Calculations on Ti4AlN3 [P63/mmc] (-0.8% biaxial strain in the (0001) plane) with GFN1-xTB (tight binding) yield an energy relative to the unstrained cell of 1.488 meV/atom and a mean in-plane stress, positive in tension of -3.053 GPa.

Calculations on rhombohedral SnGe7Si2 [R3m, no. 160] ((0001) plane strained biaxially by +2%, remaining dimensions unchanged) with PET-MAD-S 1.6 (machine-learned potential) yield an energy relative to the unstrained cell of 8.529 meV/atom and a mean in-plane stress, positive in tension of 2.791 GPa.